Simulation summary

| crystal | system | method | remark | ΔE‡ (relative to the separated gas molecule and glass) [eV] |
|---|---|---|---|---|
| a-WO3 | reaction W-O + NH3 → W-NH2 + H-O of one molecule with one W-O bond, mean over 3 typical bonds | r2SCAN+rVV10 | barely checked against measurements; a learned potential made the glass; its cells are open ones, with large voids; probably about 0.2 eV too low, to judge by coupled cluster on molecules; the search is unsure in glasses with a metal; at some sites the attacked bond doesn't fully break | 0.68 |